## BaPdGe (space group P2<sub>1</sub>3, No. 198)
r²SCAN results
modulus of rigidity (G): 21 GPa
modulus of elasticity: 58 GPa

## K2SiO3 (space group Cmce)
r²SCAN results
modulus of rigidity (G): 27 GPa
modulus of elasticity: 67 GPa

## KLi<sub>2</sub>VS<sub>4</sub> (space group I-42m, No. 121)
r²SCAN results
modulus of rigidity (G): 13 GPa
modulus of elasticity: 34 GPa

## LaY3Hf2Ta2N10 (space group P1)
r²SCAN results
modulus of rigidity (G): 111 GPa
modulus of elasticity: 276 GPa

## Mg<sub>3</sub>VO<sub>4</sub> (space group Cmmm, No. 65)
r2SCAN+U results
modulus of rigidity (G): 127 GPa
modulus of elasticity: 306 GPa

## MgGa2GeP4 (space group Pmn21)
r²SCAN results
modulus of rigidity (G): 44 GPa
modulus of elasticity: 111 GPa

## Ti<sub>10</sub>Nb<sub>2</sub>Mo<sub>4</sub>N<sub>15</sub> (space group I4/mmm, No. 139)
r²SCAN results
modulus of rigidity (G): 181 GPa
modulus of elasticity: 456 GPa

## Ba<sub>3</sub>SiO (space group R-3c, No. 167)
r2SCAN+rVV10 results
modulus of rigidity (G): 22 GPa
modulus of elasticity: 56 GPa

## SrNb<sub>2</sub>Se<sub>4</sub> (space group Pbcm, No. 57)
r2SCAN+rVV10 results
modulus of rigidity (G): 38 GPa
modulus of elasticity: 97 GPa

## Ag<sub>6</sub>(TeO<sub>6</sub>)(O<sub>2</sub>) (space group R-3, No. 148)
r²SCAN results
modulus of rigidity (G): 11 GPa
modulus of elasticity: 30 GPa

## Tl<sub>3</sub>CrSe<sub>3</sub> (space group P2<sub>1</sub>/m, No. 11)
r2SCAN+rVV10 results
modulus of rigidity (G): 15 GPa
modulus of elasticity: 38 GPa

## half-Heusler ThPtSn
r²SCAN results
modulus of rigidity (G): 46 GPa
modulus of elasticity: 122 GPa

## Sm<sub>3</sub>BCN<sub>4</sub> (space group Imm2, No. 44)
r²SCAN results
modulus of rigidity (G): 106 GPa
modulus of elasticity: 262 GPa

## Y<sub>2</sub>SiO<sub>4</sub>S (space group Pbcm, No. 57)
r²SCAN results
modulus of rigidity (G): 69 GPa
modulus of elasticity: 167 GPa

## Zr<sub>5</sub>In<sub>2</sub>B<sub>8</sub> (space group P-6m2, No. 187)
GGA-PBEsol results
modulus of rigidity (G): 77 GPa
modulus of elasticity: 201 GPa

## MgNiIr<sub>4</sub>Zn<sub>2</sub> (space group Pmn2<sub>1</sub>, No. 31)
r²SCAN results
modulus of rigidity (G): 105 GPa
modulus of elasticity: 273 GPa